According to LAK + Landauer transport, the Σ3 (55-1)/(117)[1-10] asymmetric tilt grain boundary in fcc Rh (remark: the same calculation in r2SCAN missed its lab check) has a RA of 0.293 fΩ m², a mean probability of electron backscattering into the (55-1) grain for incidence from that grain of 40.2 %, a mean probability of electron backscattering into the (117) grain for incidence from that grain of 41.8 % and a Landauer–Büttiker conductance per unit area of 1.396 ×10¹⁵ S/m². At the PBEsol + Landauer transport level, hcp Ru asymmetric GB, 61°, (1 -1 0 1)/(8 -3 -5 -7) (remark: the same calculation in r2SCAN missed its lab check; a form of nearly equal energy has another resistance) shows a RA of 0.761 fΩ m², a mean probability of electron backscattering into the (1 -1 0 1) grain for incidence from that grain of 54.9 %, a mean probability of electron backscattering into the (8 -3 -5 -7) grain for incidence from that grain of 55.8 % and a Landauer–Büttiker conductance per unit area of 0.7279 ×10¹⁵ S/m². At the r2SCAN + Landauer transport level, the RhSi grain boundary (MnP structure type, asymmetric, 81°, planes (-5 -3 -2)/(1 -3 6)) (remark: this method missed its lab check on pure metals' clean boundaries; may not be converged) shows a RA of 5.93 fΩ m², a mean probability of electron backscattering into the (-5 -3 -2) grain for incidence from that grain of 65.1 %, a mean probability of electron backscattering into the (1 -3 6) grain for incidence from that grain of 68.0 % and a Landauer–Büttiker conductance per unit area of 0.1122 ×10¹⁵ S/m². At the PBEsol + Landauer transport level, the Σ9 (221)[1-10] symmetric tilt grain boundary in CsCl-type IrAl (remark: the same calculation in r2SCAN missed its lab check on pure metals' clean boundaries; may not be converged) shows a RA of 4.31 fΩ m², a mean reflection coefficient for electrons of 58.4 % and a Landauer–Büttiker conductance per unit area of 0.1354 ×10¹⁵ S/m².